First-principles data

r²SCAN gives BaCO3 [R3m] a Pugh's ratio B/G of 2.01, a longitudinal speed of sound of 4.21 km/s, a transverse speed of sound of 2.30 km/s, an average speed of sound of 2.57 km/s, a TD of 310 K and a minimal lattice thermal conductivity (k_min) of 0.81 W m-1 K-1.
r²SCAN predicts that Mg2O6RuZn [R3, #146] has a Pugh's ratio B/G of 2.84, a longitudinal speed of sound of 6.51 km/s, a transverse speed of sound of 3.19 km/s, an average speed of sound of 3.58 km/s, a TD of 489 K and a minimal lattice thermal conductivity (k_min) of 1.5 W m-1 K-1.
r²SCAN predicts that Ca2GeNSr [P4/mmm, #123] (remark: metallic, and in good metals electrons carry most of the heat) has a Pugh's ratio B/G of 1.42, a longitudinal speed of sound of 5.46 km/s, a transverse speed of sound of 3.29 km/s, an average speed of sound of 3.64 km/s, a TD of 376 K and a minimal lattice thermal conductivity (k_min) of 0.81 W m-1 K-1.
r²SCAN gives B4CoZr [Pbam, #55] (remark: metallic, and in good metals electrons carry most of the heat) a Pugh's ratio B/G of 1.39, a longitudinal speed of sound of 9.15 km/s, a transverse speed of sound of 5.54 km/s, an average speed of sound of 6.12 km/s, a TD of 886 K and a minimal lattice thermal conductivity (k_min) of 2.7 W m-1 K-1.
r²SCAN gives BiO7Sr4 [P21, #4] a Pugh's ratio B/G of 2.13, a longitudinal speed of sound of 4.95 km/s, a transverse speed of sound of 2.66 km/s, an average speed of sound of 2.97 km/s, a TD of 350 K and a minimal lattice thermal conductivity (k_min) of 0.89 W m-1 K-1.
r2SCAN+rVV10 predicts that As3K6NbO [P213, #198] has a Pugh's ratio B/G of 1.84, a longitudinal speed of sound of 3.68 km/s, a transverse speed of sound of 2.07 km/s, an average speed of sound of 2.30 km/s, a TD of 220 K and a minimal lattice thermal conductivity (k_min) of 0.45 W m-1 K-1.
r²SCAN predicts that AuV8 [I4/mmm, #139] (remark: metallic, and in good metals electrons carry most of the heat) has a Pugh's ratio B/G of 3.03, a longitudinal speed of sound of 5.91 km/s, a transverse speed of sound of 2.83 km/s, an average speed of sound of 3.18 km/s, a TD of 396 K and a minimal lattice thermal conductivity (k_min) of 1.1 W m-1 K-1.
r²SCAN gives Fe4Si4YZr [P4/mmm, #123] (remark: metallic, and in good metals electrons carry most of the heat) a Pugh's ratio B/G of 1.92, a longitudinal speed of sound of 6.46 km/s, a transverse speed of sound of 3.58 km/s, an average speed of sound of 3.99 km/s, a TD of 483 K and a minimal lattice thermal conductivity (k_min) of 1.3 W m-1 K-1.
r2SCAN+rVV10 predicts that PtIrTe6 [R-3] (remark: metallic, and in good metals electrons carry most of the heat) has a Pugh's ratio B/G of 2.19, a longitudinal speed of sound of 3.68 km/s, a transverse speed of sound of 1.96 km/s, an average speed of sound of 2.19 km/s, a TD of 223 K and a minimal lattice thermal conductivity (k_min) of 0.49 W m-1 K-1.
r²SCAN predicts that HfPt7 [I4/mmm, #139] (remark: metallic, and in good metals electrons carry most of the heat) has a Pugh's ratio B/G of 3.26, a longitudinal speed of sound of 4.18 km/s, a transverse speed of sound of 1.95 km/s, an average speed of sound of 2.19 km/s, a TD of 261 K and a minimal lattice thermal conductivity (k_min) of 0.72 W m-1 K-1.
r²SCAN gives Bi12NbO20 [I23, #197] (remark: metallic, and in good metals electrons carry most of the heat) a Pugh's ratio B/G of 1.81, a longitudinal speed of sound of 3.26 km/s, a transverse speed of sound of 1.84 km/s, an average speed of sound of 2.05 km/s, a TD of 239 K and a minimal lattice thermal conductivity (k_min) of 0.59 W m-1 K-1.
r²SCAN gives Nb2Pd3Se8 [Pbam, #55] a Pugh's ratio B/G of 1.45, a longitudinal speed of sound of 2.79 km/s, a transverse speed of sound of 1.67 km/s, an average speed of sound of 1.85 km/s, a TD of 192 K and a minimal lattice thermal conductivity (k_min) of 0.42 W m-1 K-1.
r²SCAN gives GaLaSc [P4/nmm, #129] (remark: metallic, and in good metals electrons carry most of the heat) a Pugh's ratio B/G of 2.49, a longitudinal speed of sound of 3.97 km/s, a transverse speed of sound of 2.03 km/s, an average speed of sound of 2.28 km/s, a TD of 226 K and a minimal lattice thermal conductivity (k_min) of 0.50 W m-1 K-1.
r²SCAN predicts that HfNiZr [Fmmm, #69] (remark: metallic, and in good metals electrons carry most of the heat) has a Pugh's ratio B/G of 4.78, a longitudinal speed of sound of 4.09 km/s, a transverse speed of sound of 1.66 km/s, an average speed of sound of 1.87 km/s, a TD of 213 K and a minimal lattice thermal conductivity (k_min) of 0.60 W m-1 K-1.
r2SCAN+rVV10 gives Nb2PdSe6 [C2/m, #12] (remark: metallic, and in good metals electrons carry most of the heat) a Pugh's ratio B/G of 1.89, a longitudinal speed of sound of 3.33 km/s, a transverse speed of sound of 1.86 km/s, an average speed of sound of 2.07 km/s, a TD of 219 K and a minimal lattice thermal conductivity (k_min) of 0.50 W m-1 K-1.
r²SCAN predicts that As2CaHfO8 [C2/m, #12] has a Pugh's ratio B/G of 1.49, a longitudinal speed of sound of 4.90 km/s, a transverse speed of sound of 2.91 km/s, an average speed of sound of 3.22 km/s, a TD of 398 K and a minimal lattice thermal conductivity (k_min) of 1.0 W m-1 K-1.
r²SCAN gives Al3Au2HfIrZr2 [Amm2, #38] (remark: metallic, and in good metals electrons carry most of the heat) a Pugh's ratio B/G of 2.07, a longitudinal speed of sound of 4.94 km/s, a transverse speed of sound of 2.68 km/s, an average speed of sound of 2.99 km/s, a TD of 339 K and a minimal lattice thermal conductivity (k_min) of 0.83 W m-1 K-1.
r²SCAN predicts that barium orthotellurate [R-3, #148] has a Pugh's ratio B/G of 4.32, a longitudinal speed of sound of 4.53 km/s, a transverse speed of sound of 1.91 km/s, an average speed of sound of 2.16 km/s, a TD of 249 K and a minimal lattice thermal conductivity (k_min) of 0.70 W m-1 K-1.
r²SCAN predicts that O9Pb3Ti2Zr [Cm, #8] has a Pugh's ratio B/G of 2.22, a longitudinal speed of sound of 4.19 km/s, a transverse speed of sound of 2.22 km/s, an average speed of sound of 2.49 km/s, a TD of 311 K and a minimal lattice thermal conductivity (k_min) of 0.85 W m-1 K-1.
r²SCAN predicts that MoO6Te [R-3, #148] has a Pugh's ratio B/G of 0.75, a longitudinal speed of sound of 6.28 km/s, a transverse speed of sound of 4.35 km/s, an average speed of sound of 4.73 km/s, a TD of 614 K and a minimal lattice thermal conductivity (k_min) of 1.6 W m-1 K-1.
r²SCAN predicts that Al3Hf3NiPd2 [P-62m, #189] (remark: metallic, and in good metals electrons carry most of the heat) has a Pugh's ratio B/G of 2.00, a longitudinal speed of sound of 5.14 km/s, a transverse speed of sound of 2.82 km/s, an average speed of sound of 3.14 km/s, a TD of 366 K and a minimal lattice thermal conductivity (k_min) of 0.92 W m-1 K-1.
r²SCAN gives Zr4Cr4Si7 [I4/mmm] (remark: metallic, and in good metals electrons carry most of the heat) a Pugh's ratio B/G of 1.29, a longitudinal speed of sound of 7.03 km/s, a transverse speed of sound of 4.34 km/s, an average speed of sound of 4.79 km/s, a TD of 574 K and a minimal lattice thermal conductivity (k_min) of 1.4 W m-1 K-1.
r2SCAN+U gives Cr3O24P6Ti [P1, #1] a Pugh's ratio B/G of 1.32, a longitudinal speed of sound of 6.28 km/s, a transverse speed of sound of 3.85 km/s, an average speed of sound of 4.25 km/s, a TD of 546 K and a minimal lattice thermal conductivity (k_min) of 1.4 W m-1 K-1.
r²SCAN gives Ga2N2TaTi3 [P3m1, #156] (remark: metallic, and in good metals electrons carry most of the heat) a Pugh's ratio B/G of 1.61, a longitudinal speed of sound of 6.59 km/s, a transverse speed of sound of 3.84 km/s, an average speed of sound of 4.26 km/s, a TD of 538 K and a minimal lattice thermal conductivity (k_min) of 1.4 W m-1 K-1.